formula & functional & remark & Gibbs free energy change on adsorption (harmonic) at 200 °C and 10 Pa [eV] & Gibbs free energy change on adsorption (harmonic) at 300 °C and 10 Pa [eV] & Gibbs free energy change on adsorption (harmonic) at 400 °C and 10 Pa [eV] \\
\hline
N(CH3)3 on Al/Rh-terminated RhAl(110) & optB88-vdW//rev-vdW-DF2 & the same calculation in rev-vdW-DF2 missed its lab check on binding energies & 0.16 & 0.41 & 0.65 \\